First-principles data

- InGa<sub>2</sub>P<sub>3</sub>(100) (C2/m, monoclinic), 17.9 Å thin film: hybrid DFT (HSE06) calculated smallest direct gap 1.328 eV
- SrCa<sub>2</sub>Te<sub>3</sub> (P-3m1, trigonal): DFT (LDA) calculated smallest direct gap 2.706 eV
- TlTaF<sub>6</sub>(11-20) (R-3m, rhombohedral), 11.6 Å thin film: MS1 calculated smallest direct gap 5.222 eV
- MgRuO<sub>4</sub>, (001) slab, approximately 10 Å thick, indexed in the unit cell of the ordered structure: hybrid DFT (HSE06) (remark: doubtful) calculated smallest direct gap 0.480 eV
- GeSi2 (P21/m): TASK calculated smallest direct gap 1.147 eV
- CsNaZnS<sub>2</sub>, (001) slab, approximately 8 Å thick, indexed in the unit cell of the ordered structure: vdW-DF3-opt1 calculated smallest direct gap 1.969 eV
- CsLaTe2 (R3m), (11-20) surface, 4.7 Å film: DFT-PBEsol calculated smallest direct gap 2.325 eV
- calcium carbonate(001) (P-1, triclinic), 6.2 Å thin film: DFT-PBEsol calculated smallest direct gap 4.640 eV
- copper indium sulfide(010) (Pna2<sub>1</sub>, orthorhombic), 7.7 Å thin film: DFT-PBEsol calculated smallest direct gap 0.769 eV [measured: bulk CuInS2 (tetragonal, I-42d): band gap 1.5 eV (direct)]
- BaMoO4 (P21/m), (001) surface, 14.9 Å film: HLE17 calculated smallest direct gap 4.150 eV [measured: bulk BaMoO4 (scheelite, I41/a): optical gap 4.3 eV (powder, solid-state synthesis at 900 C, crystallite size 154 nm, UV-Vis absorption)]
- BiGaO3 (P21/c), (001) surface, 3.8 Å film: HISS+SOC calculated smallest direct gap 5.003 eV
- SbAlTe<sub>3</sub>(010) (P2<sub>1</sub>/m, monoclinic), 8.1 Å thin film: HSE12s calculated smallest direct gap 1.702 eV
- hafnium germanate(010) (Cmmm, orthorhombic), 9.9 Å thin film: HSE06@PBE calculated smallest direct gap 2.807 eV
- Sr2CdAs2 (Cmc21): PBEsol+D3(BJ) calculated smallest direct gap 0.450 eV
- CsC (Pnma), (010) surface, 7.4 Å film: hybrid DFT (HSE06) (remark: doubtful: the cells may differ in a second way, such as a distortion that only some of them made, so their differences needn't come from the stated change) calculated smallest direct gap 2.791 eV
- MgZn<sub>4</sub>S<sub>4</sub>Te(11-20) (R3m, rhombohedral), 7.9 Å thin film: DFT (LDA) calculated smallest direct gap 1.877 eV